{"compound": "hexagonal Rb2Zn3N2Te", "space_group": "No. 191", "method": "MACE-MPA-0 (machine-learned potential)", "elastic stiffness c11 [GPa]": 67.65, "elastic stiffness c12 [GPa]": 56.13, "elastic stiffness c13 [GPa]": 10.65, "elastic stiffness c33 [GPa]": 40.92, "elastic stiffness c44 [GPa]": -0.53}
{"compound": "RbCd2AsS", "space_group": "I-4m2", "method": "PET-OMAD-S (machine-learned potential)", "remark": "doubtful: the cell is unstable against strain in DFT", "elastic stiffness c11 [GPa]": 56.49, "elastic stiffness c12 [GPa]": 24.79, "elastic stiffness c13 [GPa]": 18.78, "elastic stiffness c33 [GPa]": 83.51, "elastic stiffness c44 [GPa]": -22.17}
{"compound": "trigonal GaSbCl3I3", "space_group": "No. 143", "method": "MACE-MPA-0+D3(BJ) (machine-learned potential)", "elastic stiffness c11 [GPa]": 23.17, "elastic stiffness c12 [GPa]": 9.79, "elastic stiffness c13 [GPa]": 1.89, "elastic stiffness c33 [GPa]": 10.26, "elastic stiffness c44 [GPa]": 0.07}
{"compound": "rhombohedral KRbCd2O3", "space_group": "No. 166", "method": "MACE-MPA-0 (machine-learned potential)", "elastic stiffness c11 [GPa]": 50.44, "elastic stiffness c12 [GPa]": 37.48, "elastic stiffness c13 [GPa]": -0.75, "elastic stiffness c33 [GPa]": 23.91, "elastic stiffness c44 [GPa]": 0.78}
{"compound": "tetragonal ZrV2N3", "space_group": "No. 139", "method": "PET-OMAD-S (machine-learned potential)", "elastic stiffness c11 [GPa]": 454.6, "elastic stiffness c12 [GPa]": 249.8, "elastic stiffness c13 [GPa]": 110.0, "elastic stiffness c33 [GPa]": 426.3, "elastic stiffness c44 [GPa]": -17.37}
{"compound": "tetragonal Ag2PdH4", "space_group": "No. 139", "method": "PET-OMat-S (machine-learned potential)", "elastic stiffness c11 [GPa]": 119.6, "elastic stiffness c12 [GPa]": 27.80, "elastic stiffness c13 [GPa]": 54.35, "elastic stiffness c33 [GPa]": 107.8, "elastic stiffness c44 [GPa]": -20.20}
{"compound": "tetragonal SnO2", "space_group": "No. 137", "system": "same cell size and shape as ZrO2", "method": "SevenNet-0 (machine-learned potential)", "elastic stiffness c11 [GPa]": 264.1, "elastic stiffness c12 [GPa]": 232.8, "elastic stiffness c13 [GPa]": 74.40, "elastic stiffness c33 [GPa]": 236.9, "elastic stiffness c44 [GPa]": -28.51}
{"compound": "bcc Co", "method": "SevenNet-l3i5 (machine-learned potential)", "remark": "doubtful: the cell is unstable against strain in DFT", "elastic stiffness c11 [GPa]": 132.8, "elastic stiffness c12 [GPa]": 150.9, "elastic stiffness c44 [GPa]": 147.5}
{"compound": "cubic LiIn2Sn", "space_group": "No. 225", "method": "GGA-PBEsol", "remark": "doubtful: the cell is unstable against strain in DFT", "elastic stiffness c11 [GPa]": 26.47, "elastic stiffness c12 [GPa]": 46.27, "elastic stiffness c44 [GPa]": 2.92}
{"compound": "trigonal Sc2BN3", "space_group": "No. 164", "method": "SevenNet-l3i5 (machine-learned potential)", "elastic stiffness c11 [GPa]": 149.3, "elastic stiffness c12 [GPa]": 323.2, "elastic stiffness c13 [GPa]": 116.5, "elastic stiffness c33 [GPa]": 365.6, "elastic stiffness c44 [GPa]": -6.55}
{"compound": "tetragonal KScNb2O6", "space_group": "No. 123", "method": "MACE-MPA-0 (machine-learned potential)", "elastic stiffness c11 [GPa]": 327.9, "elastic stiffness c12 [GPa]": 106.6, "elastic stiffness c13 [GPa]": 94.67, "elastic stiffness c33 [GPa]": 376.0, "elastic stiffness c44 [GPa]": -164.2}
{"compound": "tetragonal MgTiO3", "space_group": "No. 99", "method": "SevenNet-l3i5+D3(BJ) (machine-learned potential)", "remark": "doubtful: the cell is unstable against strain in DFT", "elastic stiffness c11 [GPa]": 175.0, "elastic stiffness c12 [GPa]": 35.13, "elastic stiffness c13 [GPa]": 44.12, "elastic stiffness c33 [GPa]": 90.73, "elastic stiffness c44 [GPa]": -53.50}
{"compound": "In2BP2As", "space_group": "P3m1", "method": "MACE-MPA-0 (machine-learned potential)", "elastic stiffness c11 [GPa]": 60.46, "elastic stiffness c12 [GPa]": 74.53, "elastic stiffness c13 [GPa]": 52.84, "elastic stiffness c33 [GPa]": 145.3, "elastic stiffness c44 [GPa]": 15.65}
{"compound": "trigonal Pb2SbBr", "space_group": "No. 156", "system": "same cell size and shape as Pb2SbI", "method": "GGA-PBE", "elastic stiffness c11 [GPa]": 27.84, "elastic stiffness c12 [GPa]": 9.52, "elastic stiffness c13 [GPa]": 3.32, "elastic stiffness c33 [GPa]": -0.46, "elastic stiffness c44 [GPa]": -0.11}
{"compound": "TaWCN", "space_group": "R3m", "method": "SevenNet-0 (machine-learned potential)", "elastic stiffness c11 [GPa]": 260.2, "elastic stiffness c12 [GPa]": 251.7, "elastic stiffness c13 [GPa]": 138.1, "elastic stiffness c33 [GPa]": 118.1, "elastic stiffness c44 [GPa]": -1.83}
{"compound": "tetragonal HfSnO4", "space_group": "No. 115", "method": "GGA-PBE", "remark": "doubtful: the cell is unstable against strain in DFT", "elastic stiffness c11 [GPa]": 289.2, "elastic stiffness c12 [GPa]": 233.1, "elastic stiffness c13 [GPa]": 63.81, "elastic stiffness c33 [GPa]": 221.5, "elastic stiffness c44 [GPa]": -179.8}
{"compound": "Ni", "method": "GGA-PBE", "elastic stiffness c11 [GPa]": 272.7, "elastic stiffness c12 [GPa]": 153.7, "elastic stiffness c44 [GPa]": 128.1, "experimental value": "C11 246.5 GPa (cubic, single crystal, 298 K), C12 147 GPa (fcc, single crystal), C44 125 GPa (single crystal, 300 K)"}
{"compound": "tetragonal AgBiGe2P4", "space_group": "No. 82", "method": "PET-OMat-S (machine-learned potential)", "elastic stiffness c11 [GPa]": 90.00, "elastic stiffness c12 [GPa]": 55.48, "elastic stiffness c13 [GPa]": 49.27, "elastic stiffness c33 [GPa]": 53.75, "elastic stiffness c44 [GPa]": 15.17}
{"compound": "cubic NbMnCoTl", "space_group": "No. 216", "method": "SevenNet-l3i5 (machine-learned potential)", "remark": "not the ground state", "elastic stiffness c11 [GPa]": 172.2, "elastic stiffness c12 [GPa]": 148.2, "elastic stiffness c44 [GPa]": -85.85}
{"compound": "Ru3O4", "space_group": "Fd-3m", "method": "PET-OMat-S (machine-learned potential)", "elastic stiffness c11 [GPa]": 119.7, "elastic stiffness c12 [GPa]": 233.1, "elastic stiffness c44 [GPa]": 1.20}
{"compound": "KLiTa2O6", "space_group": "R3", "method": "MACE-MPA-0 (machine-learned potential)", "elastic stiffness c11 [GPa]": 152.6, "elastic stiffness c12 [GPa]": 9.86, "elastic stiffness c13 [GPa]": 33.37, "elastic stiffness c33 [GPa]": 199.6, "elastic stiffness c44 [GPa]": -39.09}
{"compound": "trigonal YbIn2Sb2", "space_group": "No. 164", "method": "r²SCAN", "remark": "doubtful: the cell is unstable against strain in DFT", "elastic stiffness c11 [GPa]": 28.63, "elastic stiffness c12 [GPa]": 51.67, "elastic stiffness c13 [GPa]": 21.81, "elastic stiffness c33 [GPa]": 47.06, "elastic stiffness c44 [GPa]": -552.2}
{"compound": "hexagonal AlCd2InO5", "space_group": "No. 194", "method": "SevenNet-0 (machine-learned potential)", "remark": "doubtful: the cell is unstable against strain in DFT", "elastic stiffness c11 [GPa]": 133.4, "elastic stiffness c12 [GPa]": 174.1, "elastic stiffness c13 [GPa]": 82.25, "elastic stiffness c33 [GPa]": 197.1, "elastic stiffness c44 [GPa]": 27.10}
{"compound": "cubic CoNi3W8", "space_group": "No. 221", "method": "SevenNet-l3i5 (machine-learned potential)", "elastic stiffness c11 [GPa]": 172.2, "elastic stiffness c12 [GPa]": 190.1, "elastic stiffness c44 [GPa]": 29.99}
{"compound": "tetragonal Li2BC2", "space_group": "No. 139", "method": "GGA-PBEsol", "remark": "doubtful: the cell is unstable against strain in DFT", "elastic stiffness c11 [GPa]": 17.61, "elastic stiffness c12 [GPa]": 121.8, "elastic stiffness c13 [GPa]": 34.70, "elastic stiffness c33 [GPa]": 244.9, "elastic stiffness c44 [GPa]": 7.94}
{"compound": "tetragonal GaNbO4", "space_group": "No. 115", "method": "MACE-MPA-0 (machine-learned potential)", "remark": "doubtful: the cell is unstable against strain in DFT", "elastic stiffness c11 [GPa]": 326.8, "elastic stiffness c12 [GPa]": 240.2, "elastic stiffness c13 [GPa]": 76.80, "elastic stiffness c33 [GPa]": 222.6, "elastic stiffness c44 [GPa]": -73.27}
{"compound": "delafossite CuGaO2", "space_group": "R-3m", "method": "AM05", "elastic stiffness c11 [GPa]": 235.4, "elastic stiffness c12 [GPa]": 79.23, "elastic stiffness c13 [GPa]": 105.8, "elastic stiffness c33 [GPa]": 504.2}
{"compound": "cubic CuAl", "space_group": "No. 221", "method": "GGA-PBE", "remark": "doubtful: the cell is unstable against strain in DFT", "elastic stiffness c11 [GPa]": 88.08, "elastic stiffness c12 [GPa]": 115.5, "elastic stiffness c44 [GPa]": 41.94}
{"compound": "hexagonal TaWAl", "space_group": "No. 187", "method": "GGA-PBEsol", "remark": "doubtful: the cell is unstable against strain in DFT", "elastic stiffness c11 [GPa]": 361.4, "elastic stiffness c12 [GPa]": 176.1, "elastic stiffness c13 [GPa]": 52.31, "elastic stiffness c33 [GPa]": 446.0, "elastic stiffness c44 [GPa]": -62.38}
{"compound": "tetragonal CdCl2", "space_group": "No. 137", "method": "revPBE+D3(BJ)", "remark": "doubtful: the cell is unstable against strain in DFT", "elastic stiffness c11 [GPa]": 42.18, "elastic stiffness c12 [GPa]": 51.53, "elastic stiffness c13 [GPa]": 22.61, "elastic stiffness c33 [GPa]": 23.16, "elastic stiffness c44 [GPa]": -2.70}
{"compound": "trigonal WSnS4", "space_group": "No. 164", "method": "PBE+D3(BJ)", "elastic stiffness c11 [GPa]": 192.4, "elastic stiffness c12 [GPa]": 58.61, "elastic stiffness c13 [GPa]": 7.72, "elastic stiffness c33 [GPa]": 50.63, "elastic stiffness c44 [GPa]": -3.71}
{"compound": "Pb4ZnSnTe6", "space_group": "P-3m1", "method": "GGA-PBE", "remark": "doubtful: the cell is unstable against strain in DFT", "elastic stiffness c11 [GPa]": 31.57, "elastic stiffness c12 [GPa]": 57.88, "elastic stiffness c13 [GPa]": 30.96, "elastic stiffness c33 [GPa]": 60.90, "elastic stiffness c44 [GPa]": -3.41}